Computed values

[B2GP-PLYP-D3(BJ)//ωB97X-D3(BJ)] gas-phase negative ion formation via e⁻ + BH₂F → BHF + H⁻ (remark: not checked against measurements): thermochemical threshold energy at 0 K = 3.88 eV
[ωB97M-V//ωB97X-D3(BJ)] gas-phase dissociative ionization e⁻ + Mn(MeCp)(CO) → Mn(CO)⁺ + MeCp + 2 e⁻ (remark: not checked against measurements): thermochemical threshold energy at 0 K = 9.86 eV
[B2GP-PLYP-D3(BJ)//ωB97X-D3(BJ)] gas-phase dissociative ionization e⁻ + Co(CO)(NO)(SMe2) → Co(CO)(SMe2)⁺ + NO + 2 e⁻ (remark: not checked against measurements): thermochemical threshold energy at 0 K = 7.40 eV
[B2GP-PLYP-D3(BJ)//ωB97X-D3(BJ)] gas-phase ion-pair formation e⁻ + W(CO)4(CNMe) → W(CO)4⁺ + CNMe⁻ (as loosely held pieces) + e⁻, CNMe: methyl isocyanide (remark: not checked against measurements): thermochemical threshold energy at 0 K = 10.76 eV
[PBE0-D3(BJ)//ωB97X-D3(BJ)] the gas-phase dissociative electron attachment e⁻ + HfF4(NMe3) → HfF3(NMe3) + F⁻ (remark: not checked against measurements): thermochemical threshold energy at 0 K = 3.64 eV
[B2GP-PLYP-D3(BJ)//ωB97X-D3(BJ)] the gas-phase dissociative ionization e⁻ + HfCl3(OtBu) → HfCl2(OtBu)⁺ + Cl + 2 e⁻ (remark: not checked against measurements): thermochemical threshold energy at 0 K = 12.22 eV
[PBE0-D3(BJ)//ωB97X-D3(BJ)] gas-phase electron-impact dissociative ionization e + SiFBr → SiBr⁺ + F + 2e (remark: not checked against measurements): thermochemical threshold energy at 0 K = 13.45 eV
[ωB97M-V//ωB97X-D3(BJ)] gas-phase dissociative ionization e⁻ + InMe3(SMe2) → InMe2(SMe2) + CH3⁺ + 2 e⁻ (remark: not checked against measurements): thermochemical threshold energy at 0 K = 12.57 eV
[ωB97M-V//ωB97X-D3(BJ)] gas-phase negative ion formation via e⁻ + SiCl₂(OH) → SiCl(OH) + Cl⁻ (remark: not checked against measurements): thermochemical threshold energy at 0 K = -1.02 eV
[PBE0-D3(BJ)//ωB97X-D3(BJ)] the gas-phase dissociative electron attachment e⁻ + Ru(allyl)Br → RuBr⁻ + allyl (remark: not checked against measurements): thermochemical threshold energy at 0 K = 1.69 eV
[PBE0-D3(BJ)//ωB97X-D3(BJ)] gas-phase dissociative ionization e⁻ + SbEt → Sb⁺ + C2H5 + 2 e⁻ (remark: not checked against measurements; an atom's spin-orbit lowering may be too small): thermochemical threshold energy at 0 K = 10.67 eV
[ωB97M-V//ωB97X-D3(BJ)] the gas-phase dissociative ionization e⁻ + GaMe2(OEt) → GaMe(OEt) + CH3⁺ + 2 e⁻ (remark: not checked against measurements): thermochemical threshold energy at 0 K = 12.94 eV
[CCSD(T)//ωB97X-D3(BJ)] polar dissociation of an isolated GeH₂(OH)₂ molecule to GeH(OH)₂⁺ and H⁻ by electron impact (remark: not checked against measurements): thermochemical threshold energy at 0 K = 10.27 eV
[PBE0-D3(BJ)//ωB97X-D3(BJ)] gas-phase negative ion formation via e⁻ + TiOCl₂ → TiCl₂ + O⁻ (remark: not checked against measurements): thermochemical threshold energy at 0 K = 4.95 eV
[r2SCAN-D4//ωB97X-D3(BJ)] gas-phase dissociative electron attachment e⁻ + GaCl2(dmae) → GaCl2⁻ + dmae, dmae: 2-dimethylaminoethoxo (remark: not checked against measurements): thermochemical threshold energy at 0 K = 1.43 eV
[ωB97M-V//ωB97X-D3(BJ)] reaction Rh(CO)(NO)(g) + e⁻ → Rh(CO)⁻(g) + NO(g) (remark: not checked against measurements): thermochemical threshold energy at 0 K = 0.91 eV